{"formula": "(0001)-oriented α-Al2O3 with a hydroxylated surface, 15.3 bridge-bonded OH per nm²", "case": "reaction O-H* + MnCp2 → O-Mn(C5H5)* + CpH (first ligand exchange), 1.37 nm² cell", "xc": "rev-vdW-DF2//r²SCAN+rVV10", "remark": "r2SCAN+rVV10 missed its lab check on barriers; a higher saddle may lie on the way; a spin crossing wasn't calculated; the path ends above the lowest product, and the step's own rise may be far lower; the saddle covers only a later part of the step", "max(E_j − E_i) over all states i and later states j of the reaction path, including the desorbed state [eV]": 2.20}
{"formula": "fluorinated β-Ga2O3(010) with 11.6 F/nm²", "case": "ligand transfer F* + SiF3Cl → Cl* + SiF4, which hands Cl to a top Ga atom (originally bonded to 3 F and 2 O), 1.37 nm² cell", "xc": "r²SCAN+rVV10", "remark": "this method missed its lab check on barriers; a more strongly bound state lies off this path; includes a rearrangement after desorption; the barrier may be largely the molecule's release from another site; the surface is metastable, as it has a lower form", "largest cumulative energy rise from any state to a later one on the reaction and desorption pathway [eV]": 0.47}
{"formula": "inward H transport at the spin-polarized, ferromagnetic Ni(100) surface", "case": "1.8 H atoms/nm², from its most stable site up to 2.15 Å deep to that 2.15 to 4.3 Å deep", "xc": "rev-vdW-DF2", "remark": "this method missed its lab check", "overall electronic energy barrier (w/o ZPVE) [eV]": 0.34, "zero-point energy (ZPE) contribution to the activation barrier [eV]": 0.05, "attempt frequency at 300 °C [s⁻¹]": 7.9e+12}
{"formula": "near-surface N diffusion into the Sc-terminated ScSi(010) slab", "case": "axes c < a < b, 1.7 N atoms/nm², from its most stable site on the surface to that up to 2.15 Å deep", "xc": "rev-vdW-DF2", "remark": "not checked against measurements; run without spin, though it may be magnetic", "overall electronic energy barrier (w/o ZPVE) [eV]": 1.60, "zero-point energy (ZPE) contribution to the activation barrier [eV]": 0, "attempt frequency at 300 °C [s⁻¹]": 5.3e+12}